Formula; Space group; Case; Functional; Result; observed
W2MoCo3; #25; +1.2% biaxial strain in the (010) plane; GGA-PBEsol; "density of states within about 0.2 eV of the Fermi level 1.149 states/eV per atom; energy relative to the unstrained cell 2.712 meV/atom; mean in-plane stress, positive in tension 2.813 GPa"; -
V6Zn2N; #123; -; r²SCAN; density of states within about 0.2 eV of the Fermi level 0.803 states/eV per atom; -
1T-niobium diselenide; #164; -; r²SCAN+D3(BJ); "density of states within about 0.2 eV of the Fermi level 0.590 states/eV per atom; mean Fermi velocity 4.622 10⁵ m/s"; -
Hf5MoCo4; #123; -; GGA-PBEsol; "density of states within about 0.2 eV of the Fermi level 0.916 states/eV per atom; spin polarisation near the Fermi level 1.28 %; largest spin moment on one atom 0.643 μB"; -
VMn2; Fd-3m; -; PBEsol+SOC; density of states within about 0.2 eV of the Fermi level 1.733 states/eV per atom; -
bcc iron; #229; +3% biaxial strain in the (110) plane; r²SCAN; "density of states within about 0.2 eV of the Fermi level 0.676 states/eV per atom; mean Fermi velocity 4.950 10⁵ m/s; spin polarisation near the Fermi level -66.89 %; largest spin moment on one atom 2.848 μB"; unstrained Fe (bcc, Im-3m): ordered moment 2.2 μB (for Fe, 0 K, neutron diffraction)
Cu2GeP2; I-42d; on the lattice of Cu2SiP2; PBEsol+D3+SOC; density of states within about 0.2 eV of the Fermi level 0.042 states/eV per atom; -
Y3Ru2Au; P4/mmm; -; SG4; "density of states within about 0.2 eV of the Fermi level 0.518 states/eV per atom; shear modulus (Hill average) 45.03 GPa; Young's modulus (Hill average) 119.2 GPa; elastic constant C11 195.8 GPa; elastic constant C12 54.29 GPa; elastic constant C13 89.52 GPa"; -
LuNiGa5; P4/mmm; +4.5% biaxial strain in the (001) plane; WC; density of states within about 0.2 eV of the Fermi level 0.398 states/eV per atom; -
Zr2YSe4; #10; -; r²SCAN; density of states within about 0.2 eV of the Fermi level 0.518 states/eV per atom; -
HfFePd6; #123; -0.8% biaxial strain in the (001) plane; r²SCAN+rVV10; "density of states within about 0.2 eV of the Fermi level 0.364 states/eV per atom; spin polarisation near the Fermi level -15.51 %; largest spin moment on one atom 3.669 μB; orbital moment of the most magnetic element 0.051 μB; energy relative to the unstrained cell 1.522 meV/atom; mean in-plane stress, positive in tension -2.033 GPa"; -
Ca2Co2N3; C2/m; -; LDA; "density of states within about 0.2 eV of the Fermi level 0.797 states/eV per atom; largest spin moment on one atom 0.000 μB"; -
YRu2Cd3; P6/mmm; at 5 GPa; SG4; density of states within about 0.2 eV of the Fermi level 0.954 states/eV per atom; -
YPtAlGe; #63; -3% biaxial strain in the (001) plane; GGA-PBEsol; "density of states within about 0.2 eV of the Fermi level 0.442 states/eV per atom; energy relative to the unstrained cell 19.43 meV/atom; mean in-plane stress, positive in tension -5.857 GPa"; -
FePd6Ni2; #69; +1.2% biaxial strain in the (001) plane; r²SCAN; "density of states within about 0.2 eV of the Fermi level 0.664 states/eV per atom; spin polarisation near the Fermi level -58.84 %; largest spin moment on one atom 3.429 μB"; -
HfZr2STe5; #8; -; r²SCAN+D3(BJ); density of states within about 0.2 eV of the Fermi level 0.175 states/eV per atom; -
MnP-type zirconium monotelluride; -; +4.5% shear strain between [010] and [001]; SCAN; density of states within about 0.2 eV of the Fermi level 0.401 states/eV per atom; -
NbCu2; #139; -; MS2; "density of states within about 0.2 eV of the Fermi level 0.729 states/eV per atom; mean Fermi velocity 5.624 10⁵ m/s"; -
FeCo2Ga3; #123; -; LDA; "density of states within about 0.2 eV of the Fermi level 0.662 states/eV per atom; largest spin moment on one atom 0.004 μB"; -
RuNi2Al3; #164; +0.75% biaxial strain in the (11-20) plane; LDA; density of states within about 0.2 eV of the Fermi level 0.510 states/eV per atom; -
BaMg4GeSi2; P4/mmm; -; r²SCAN; "density of states within about 0.2 eV of the Fermi level 0.118 states/eV per atom; shear modulus (Hill average) 47.46 GPa; Young's modulus (Hill average) 110.6 GPa; elastic constant C11 119.1 GPa; elastic constant C12 21.77 GPa; elastic constant C13 26.47 GPa"; -
Zr4FeAl2O; #164; on the lattice of Ti4FeAl2O; HSE; density of states within about 0.2 eV of the Fermi level 0.420 states/eV per atom; -
Hf3Rh; Cmcm; on the lattice of Ti3Rh; HSE; density of states within about 0.2 eV of the Fermi level 0.519 states/eV per atom; -
diniobium carbide; #164; +1.5% biaxial strain in the (10-10) plane; HSE; "density of states within about 0.2 eV of the Fermi level 0.213 states/eV per atom; mean Fermi velocity 3.804 10⁵ m/s; energy relative to the unstrained cell 7.334 meV/atom; mean in-plane stress, positive in tension 6.290 GPa"; -